At the DFT (PBEsol) level, HfCd (P4/nmm, No. 129) shows a phonon-limited in-plane resistivity ρ_ab at room temperature of 19.09 uOhm cm, a 300 K lattice-scattering resistivity along c of 25.38 uOhm cm, an electron-phonon interaction constant lambda of 0.467 and an electron mean free path at room temperature of 9.258 nm.
At the r2SCAN meta-GGA level, Nb4AlGeC2 (P-6m2, No. 187) shows a phonon-limited in-plane resistivity ρ_ab at room temperature of 14.20 uOhm cm, a 300 K lattice-scattering resistivity along c of 92.59 uOhm cm, an electron-phonon interaction constant lambda of 0.316 and an electron mean free path at room temperature of 9.672 nm.